First-principles data

Calculations on Pd on Si's site in beta-Si3N4 in P63/m with DD-RSH-CAM yield a distance from the Pd atom to its nearest neighbour, N (charge +2) of 1.85 Å, a displacement of the Pd atom from the lattice site (charge +2) of 0.16 Å, a distance from the Pd atom to its nearest neighbour, N (charge +1) of 1.85 Å, a displacement of the Pd atom from the lattice site (charge +1) of 0.23 Å, a distance from the Pd atom to its nearest neighbour, N (charge 0) of 1.87 Å and a displacement of the Pd atom from the lattice site (charge 0) of 0.25 Å.